* AlO6TaTi [P42nm]: BEEF-vdW theoretical band-gap energy 2.0 eV
* AsSe2Tl [Cc]: HSE theoretical minimum direct band gap 1.24 eV
* BiO6PdSb [P312], gap: HSE06, wavelength: 193, period: 100, width: 30, height: 150: Meep, on r2SCAN with the gap of HSE06 extinction ratio of the wire grid at 193 nm 30.9 dB, transmission of the wire grid at 193 nm 28 %
* Ca3InO4 [Pm-3m]: r²SCAN polarised reflectance contrast ΔR at 633 nm 0 points, mean interband contribution to Im ε between 800 and 2500 nm 0.0, volume-normalized absorption cross-section of a small spherical particle in water, averaged over λ = 700–1350 nm 30.6 μm² per μm³, volume-normalized absorption cross-section of a small spherical particle in water, averaged over λ = 400–700 nm 3.7 μm² per μm³
* Ba6N2Se3 [R-3c]: HSE V/N 31 Å3/atom
* YGeTe4 [P4/nmm]: optB86b-vdW density 6.38 g/cm3, energy above the convex hull of competing phases 16 meV per atom, DOS(EF) 0.19 per eV per atom
* silver aluminum ditelluride [I-42d], temperature: 300: Boltzmann equation in PET-MAD, on a structure that the potential relaxed and DFT didn't isotropic average of the lattice thermal conductivity κl at 300 K from MLP-based BTE calculations 2.36 W/mK, lattice contribution to the thermal conductivity at 300 K, maximum over all directions (Boltzmann transport, machine-learnt potential) 2.43 W/mK, lattice thermal conductivity along the least conductive direction at 300 K (BTE, machine-learned potential) 2.23 W/mK, max-to-min anisotropy ratio of the phonon thermal conductivity at 300 K from BTE calculations with a machine-learned force field 1.09, κL,avg (300 K, isotopically pure, BTE, MLIP) 2.37 W/mK, average phonon linewidth as a percentage of frequency at 300 K from a BTE calculation with a machine learning potential (MLP) 1.83 %
* BLiN4Si2 [Pmn21]: r²SCAN compression modulus 239 GPa
* 6H-carborundum [P63mc]: phonons at Γ and the response to a field (r2SCAN) low-frequency dielectric constant used as input to AMSET 9.9, effective polar optical phonon energy 121 meV
* C3Hf8N4 [C2/m]: r²SCAN density 13.20 g/cm3, energy above the convex hull of competing phases 25 meV per atom, cohesive energy 7.70 eV atom⁻¹, DOS(EF) 0.18 per eV per atom
* Ca2Na7Pd [Cmcm]: r²SCAN mean interband contribution to Im ε between 800 and 2500 nm 11.5, volume-normalized absorption cross-section of a small spherical particle in water, averaged over λ = 700–1350 nm 2.7 μm² per μm³, volume-normalized absorption cross-section of a small spherical particle in water, averaged over λ = 400–700 nm 105.9 μm² per μm³
* CaCuNi2Zn2 [Cmmm]: phonons alone in r2SCAN, at 300 K electron mean free path λ at 300 K (r2SCAN) 12.8 nm
* Cs2Mo3O12Ti [C2]: r²SCAN density 3.69 g/cm3, energy above the convex hull of competing phases 24 meV per atom, cohesive energy 5.55 eV atom⁻¹
* AlO6V2Zr [R3]: HSE theoretical band-gap energy 1.8 eV
* Cr3Si-type Mo3Pt: r2SCAN, from the optical spectrum free-carrier plasma frequency ωp 4.78 eV
* YMg(CN2)N [R3m]: r²SCAN ε∞ (r2SCAN) 4.57